Computed values

formula & space group & case & functional & remark & theoretical E$_{gap}$ [eV] & measured \\
\hline
CdAl$_4$SbAsP$_2$Se & Pm, No. 6 & - & WC & - & 0.69 & - \\
GaMoO4F & P4/nmm & (001) surface, 8.0 Å film & HSE06 & - & 4.73 & - \\
CrCo$_5$ intermetallic & C2/m, No. 12 & (100)-oriented surface, 11.0 Å film & PBEsol & doubtful & 0.00 & - \\
aluminum titanium tantalum oxide AlTiTaO$_6$ & P4$_2$nm, No. 102 & (100)-oriented surface, 6.9 Å film & AM05 & - & 2.46 & - \\
manganese germanide Mn$_2$Ge & - & (10$\bar{1}$0)-oriented slab, about 14 Å thick, with Ni for the outermost Mn & r2SCAN & - & 0.00 & - \\
PrCo2B2 & I4/mmm & - & HSE06 & - & 0.00 & - \\
ZrBi intermetallic & P4/nmm, No. 129 & (101)-oriented surface, 13.4 Å film & PBEsol & - & 0.00 & - \\
lead cadmium sulfide Pb$_4$CdS$_5$ & Immm, No. 71 & (100)-oriented surface, 4.1 Å film & rev-vdW-DF2 & doubtful: the cells may differ in a second way, such as a distortion that only some of them made, so their differences needn't come from the stated change & 1.63 & - \\
barium nickel silicide BaNiSi & P4/nmm, No. 129 & - & optB88-vdW & - & 0.00 & - \\
TaVMoC2 & R3m & (11-20) surface, 9.1 Å film & N12 & - & 0.00 & - \\
CrPtNi$_3$ intermetallic & C2/m, No. 12 & (010)-oriented surface, 3.6 Å film & PBEsol & - & 0.00 & - \\
CsRb$_3$C$_4$O$_4$ & Amm2, No. 38 & - & HSE06 & - & 3.38 & - \\
Y$_4$ScCu$_5$ intermetallic & P4/mmm, No. 123 & (110)-oriented surface, 4.8 Å film & r2SCAN & - & 0.00 & - \\
HgAs2 & P-3m1 & - & LDA & - & 0.00 & - \\
cristobalite-type GeO$_2$(001) surface & P4$_1$2$_1$2, No. 92 & 7.2 Å film & HSE06 & - & 3.97 & bulk GeO2 (rutile, P42/mnm): band gap 4.68 eV \\
IrF4 & Fdd2 & (100) surface, 7.0 Å film & HSE06 & - & 0.55 & - \\
Ru$_3$Ir$_2$Ni intermetallic & P3m1, No. 156 & - & HSE06 & - & 0.00 & - \\
Ta$_3$VPt$_8$Ni$_4$ intermetallic & I222, No. 23 & - & r2SCAN+rVV10 & - & 0.00 & - \\
Na$_2$AgAsS$_4$(100) surface & I$\bar{4}$, No. 82 & 3.5 Å film & HSE06 & - & 3.24 & - \\
PdAuAg$_4$ intermetallic & C2/m, No. 12 & (010)-oriented surface, 4.1 Å film & HSE06 & - & 0.00 & - \\
NaLiBe2P2 & P-3m1 & (11-20) surface, 9.1 Å film & HSE06 & - & 2.09 & - \\
ordered Ta$_{0.8}$Nb$_{0.2}$C(001) surface & I4/m, No. 87 & 4.4 Å film & HSE12s & - & 0.00 & - \\
Sb2S3 & P-1 & sheet, 2 layers & SCAN & - & 2.35 & bulk Sb2S3 (orthorhombic): band gap 1.7 eV (0 K, approximate) \\
Mg$_3$IrCu$_2$ intermetallic & P$\bar{3}$m1, No. 164 & (10$\bar{1}$0)-oriented surface, 3.8 Å film & TM & - & 0.00 & - \\
TaRu$_3$ intermetallic & - & (0001)-oriented slab, about 9 Å thick & PBEsol & - & 0.00 & - \\
In$_3$GaP$_3$Sb & Amm2, No. 38 & - & DD-r2SCANH & - & 1.00 & - \\
AgZnCdGaTe$_4$ & Pm, No. 6 & - & LDA+U & - & 0.00 & - \\
KInSe & Cmcm & (001) surface, 13.0 Å film & optB88-vdW & - & 0.66 & - \\
nickel silicide Ni$_2$Si & Pmmn, No. 59 & (010)-oriented surface, 7.5 Å film & rev-vdW-DF2 & - & 0.00 & bulk Ni2Si (Pnma): band gap 0 eV (metallic, no gap) \\
ordered GeSe$_{0.5}$Te$_{0.5}$ & Pmc2$_1$, No. 26 & - & HSE12 & - & 1.22 & - \\
MnPdPt$_3$Zn$_3$ intermetallic & Pmmm, No. 47 & - & r2SCAN+rVV10 & - & 0.00 & - \\
Rb$_2$VCl$_3$F(100) surface & Immm, No. 71 & 8.4 Å film & HSE06 & not the ground state & 2.80 & - \\